First-principles data

compound & space group & system & functional & result \\
\hline
BaSrCu2 & P4/mmm & on the lattice of BaSrZn2 & DFT-PBEsol & resistivity–mean free path product in the basal plane 15.49 10⁻¹⁶ Ω m²; bulk resistivity × MFP, c direction 14.65 10⁻¹⁶ Ω m² \\
ZrPd2Cu & I4/mmm & on the lattice of ZrPd2Au & DFT-PBEsol & resistivity–mean free path product in the basal plane 14.09 10⁻¹⁶ Ω m²; bulk resistivity × MFP, c direction 15.03 10⁻¹⁶ Ω m² \\
Mo$_2$RuNi & P4/mmm & - & DFT (r2SCAN) & resistivity–mean free path product in the basal plane 7.504 10⁻¹⁶ Ω m²; bulk resistivity × MFP, c direction 7.176 10⁻¹⁶ Ω m² \\
ZrAl$_2$Ge & I4/mmm & - & DFT (r2SCAN) & resistivity–mean free path product in the basal plane 16.04 10⁻¹⁶ Ω m²; bulk resistivity × MFP, c direction 11.61 10⁻¹⁶ Ω m² \\
ZrCoSi$_2$ & R-3m & - & DFT (r2SCAN) & resistivity–mean free path product in the basal plane 9.595 10⁻¹⁶ Ω m²; bulk resistivity × MFP, c direction 17.17 10⁻¹⁶ Ω m² \\
RuIr$_2$ & I4/mmm & on the lattice of RuPt2 & DFT (r2SCAN) & resistivity–mean free path product in the basal plane 4.393 10⁻¹⁶ Ω m²; bulk resistivity × MFP, c direction 6.040 10⁻¹⁶ Ω m² \\
NbPdZn2 & P4/mmm & - & DFT (r2SCAN) & resistivity–mean free path product in the basal plane 10.54 10⁻¹⁶ Ω m²; bulk resistivity × MFP, c direction 14.93 10⁻¹⁶ Ω m² \\
TiIr & P4/mmm & - & DFT (LDA) & resistivity–mean free path product in the basal plane 7.040 10⁻¹⁶ Ω m²; bulk resistivity × MFP, c direction 5.084 10⁻¹⁶ Ω m² \\
AuRhIn$_2$ & P4/mmm & - & DFT (r2SCAN) & resistivity–mean free path product in the basal plane 9.810 10⁻¹⁶ Ω m²; bulk resistivity × MFP, c direction 11.90 10⁻¹⁶ Ω m² \\
WCu & P6$_3$/mmc & - & DFT (r2SCAN) & resistivity–mean free path product in the basal plane 9.193 10⁻¹⁶ Ω m²; bulk resistivity × MFP, c direction 6.944 10⁻¹⁶ Ω m² \\
La$_3$Zn & P4/mmm & - & DFT-PBEsol & resistivity–mean free path product in the basal plane 10.74 10⁻¹⁶ Ω m²; bulk resistivity × MFP, c direction 14.54 10⁻¹⁶ Ω m² \\
CaNiRuGe2 & I-4m2 & - & DFT-PBEsol & resistivity–mean free path product in the basal plane 18.95 10⁻¹⁶ Ω m²; bulk resistivity × MFP, c direction 14.03 10⁻¹⁶ Ω m²; Poisson's ratio (Hill) 0.266; polycrystalline longitudinal sound velocity 5.318 km/s; S-wave velocity of the polycrystalline material 3.005 km/s; Debye temperature derived from elastic moduli 388.5 K \\